Calculated properties

crystal  symmetry  system  functional  remark  result
BAs  F-43m  in uniaxial strain normal to (111), lateral lattice held  DFT-r2SCAN  -  volumetric strain at a tensile strain of 1.2% 1.2 %; volumetric strain at a tensile strain of 3% 3.0 %; volumetric strain at a tensile strain of 6% 6.0 %; volumetric strain at a tensile strain of 9% 9.0 %; volumetric strain at a tensile strain of 12% 12.0 %; volumetric strain at a tensile strain of 15% 15.0 %
freestanding ZrO2 membrane with (001) faces and 6 cation layers, derived from the polar oIII polymorph (Pca2_1)  -  polar axis c, with 1 H2O taken up on each face per 27 Å² cell, faces named by its polarization as cut  one-shot HSE06 on r²SCAN+rVV10 orbitals and geometries  not checked against measurements; the film left that phase as it relaxed, and what it became depends on the search; sensitive to the arrangement of H; the k-mesh can miss a band edge  χ (P⁺ surface) 1.90 eV
gas-phase reaction RhClF2 + HF → RhF3 + HCl  -  -  collision-limit rate theory on ωB97M-V//ωB97X-D3(BJ)  this method missed its lab check on rates; no saddle was found, and the real rate may be far lower  log10 of an upper bound on the fraction of collisions that lead to reaction at 100 °C in the high-pressure limit -11.1; log10 of an upper bound on the fraction of collisions that lead to reaction at 200 °C in the high-pressure limit -8.7; log10 of an upper bound on the fraction of collisions that lead to reaction at 300 °C in the high-pressure limit -7.2; log10 of an upper bound on the fraction of collisions that lead to reaction at 400 °C in the high-pressure limit -6.1
Ru (ruthenium)  P6_3/mmc, no. 194  interstitial H paired with F sitting off-centre in the Ru vacancy, 96-site supercell, 2.04 Å apart, sharing no host neighbours, F beside 4 Ru, H beside 3 Ru  DFT-r2SCAN  not checked against measurements; may include binding to the vacancy beside F; the interaction reaches far, so further shells and periodic images may matter  pair binding energy (positive when binding is favorable) 0.295 eV
3C-SiC  F-43m  Mg on Si's site, net spin 2 μB at charge 0 and 1 μB at charge -1  HISS  -  ΔQ (0/-1) 0.85 amu^½ Å; largest single-atom relaxation between charge states 0 and -1 0.09 Å
Mo_1 on clean GaAs(110)  -  including any reaction with the surface  r²SCAN+rVV10  this method missed its lab check; may include a change of the surface itself; an atom lies within the surface; it reacts with the surface, and a lower structure may well be missing  energy required to remove the adatom from the surface to vacuum as a free atom 3.10 eV
fluorinated m-HfO2(-111) at a coverage of 18.3 F atoms nm⁻²  -  surface F atom (bonded to Hf, and to Al of the adsorbate; 0.5 Å below the adsorbate-free surface's top heavy atom) beside intact adsorbed AlMe2(OiPr), coverage 0.76 per nm²  PBEsol ΔSCF on r²SCAN+rVV10 geometries  its lab check passed, but had no case like this; the surface is metastable, as it has a lower form; a bond of the surface opens  EB(F 1s) (adsorbate-free surface E_vac = 0, calibrated to one experimental line) 692.77 eV
Cl transfer to the surface (SiCl4* → SiCl3* + Cl*) on the Si-terminated (112) slab of tetragonal MoSi2 with a preadsorbed I layer of 5.6 atoms nm⁻²  -  1.24 nm² cell  rev-vdW-DF2  this method missed its lab check on clean surfaces' barriers; the surface itself rearranges; the barrier may be too high, as the path starts above the reactants' lowest state; the layer rearranges into a higher form than its reference, and a lower one may exist; the search may have missed a lower arrangement of the layer  reaction barrier measured from the adsorbed reactant 2.13 eV